| Formula | Space group | Method | Remark | Magnetization M [μ_B/atom] |
|---|---|---|---|---|
| VHfO4 | C2/m | HSE06 | the magnetic order is undecided | 0.00 |
| V2CuO6 | P-1 | r²SCAN | the magnetic order is undecided | 0.11 |
| BeCu | Pm-3m | r²SCAN | - | 0.00 |
| CdGeP2 chalcopyrite | - | optB86b-vdW | - | 0.00 |